Simulation summary

Task: estimate the LDA result for Pb4Ru4O13 (F-43m) (compare: elements).
Answer: volume in the local-density approximation 12.31 A^3/atom, LDA-calculated formation enthalpy ΔH_f at 0 K -1.419 eV atom⁻¹ and largest atomic magnetic moment in the local density approximation 0.00 μ_B

Q: What does LDA give for LaFe2Ge2 (I4/mmm) (compare: mixture)?
A: The volume in the local-density approximation is 16.23 A^3/atom, the LDA-calculated formation enthalpy ΔH_f at 0 K is -0.499 eV atom⁻¹ and the largest atomic magnetic moment in the local density approximation is 0.00 μ_B.

Q: What does LDA give for NiPt2 (P-3m1) (compare: elements)?
A: The volume in the local-density approximation is 13.38 A^3/atom, the LDA-calculated formation enthalpy ΔH_f at 0 K is -0.021 eV atom⁻¹ and the largest atomic magnetic moment in the local density approximation is 0.54 μ_B.

Q: What does LDA give for Ca18Mg5PtO24 (P-1) (compare: mixture)?
A: The volume in the local-density approximation is 12.19 A^3/atom and the LDA-calculated formation enthalpy ΔH_f at 0 K is -3.076 eV atom⁻¹.

Q: What does LDA give for NiZr8As4Te8 (R-3m) (compare: mixture)?
A: The volume in the local-density approximation is 22.82 A^3/atom, the LDA-calculated formation enthalpy ΔH_f at 0 K is -1.008 eV atom⁻¹ and the largest atomic magnetic moment in the local density approximation is 0.00 μ_B.